Computed values

formula & space group & system & functional & result \\
\hline
Sc$_{2}$InN$_{3}$ & P2$_{1}$/m, monoclinic & - & M06-2X & theoretical E$_{gap}$ 5.1 eV \\
TiS2 & P42/mnm & at 6 GPa & r2SCAN meta-GGA & D(E) averaged from about 0.2 eV below to about 0.2 eV above E$_{F}$ 0.103 states/eV per atom \\